Computed values

CuNb₂Si₂ (Immm) by r2SCAN → D_calc 7.00 g/cc, decomposition energy (negative if stable) 24 meV/atom, atomization energy per atom 5.77 eV per atom, density of states at the Fermi energy 0.42 per eV per atom
Ni₈W (I4/mmm) by r²SCAN+rVV10 → D_calc 11.12 g/cc, decomposition energy (negative if stable) 19 meV/atom, atomization energy per atom 5.31 eV per atom, density of states at the Fermi energy 1.00 per eV per atom
Be₁₃Mg (Fm3̄c) by r2SCAN → D_calc 1.83 g/cc, decomposition energy (negative if stable) 1 meV/atom, atomization energy per atom 3.65 eV per atom, density of states at the Fermi energy 0.10 per eV per atom; vs observed: density 1.79 g/cm³ (298 K)
SrMgCrP₂O₈ (P1̄) by r2SCAN → D_calc 3.82 g/cc, decomposition energy (negative if stable) 53 meV/atom, atomization energy per atom 5.55 eV per atom
ZnSrBa (P4/nmm) by vdW-DF-cx → D_calc 4.27 g/cc, decomposition energy (negative if stable) -1 meV/atom, density of states at the Fermi energy 0.93 per eV per atom
Mg₃SeS₂ (P3̄m1) by r²SCAN+rVV10 → D_calc 3.25 g/cc, decomposition energy (negative if stable) 11 meV/atom, atomization energy per atom 4.00 eV per atom
NiAs-type MgS (P63/mmc) by r²SCAN+rVV10 → D_calc 2.67 g/cc, decomposition energy (negative if stable) 32 meV/atom, atomization energy per atom 4.11 eV per atom; vs observed: MgS (Fm-3m): density 2.68 g/cm³ (pycnometry), cohesive energy 739 kJ/mol (heats of formation)
Ti₂MnS₆ (C2/m) by r²SCAN+rVV10 → D_calc 3.26 g/cc, decomposition energy (negative if stable) 25 meV/atom, atomization energy per atom 4.78 eV per atom